First-principles data

According to TASK, interstitial H near the interface of nitrided SiO2 on 4H-SiC(11-20) (1.5 Å into the 4H-SiC from interface 2, bonded to 1 N at charge +1, bonded to 2 Si at charge -1) (remark: one site in one model; its depth differs with its charge; the same calculation in HSE06 missed its lab check) has a trap energy E_T − E_V for the +1/-1 transition, with E_V of 4H-SiC of 1.68 eV.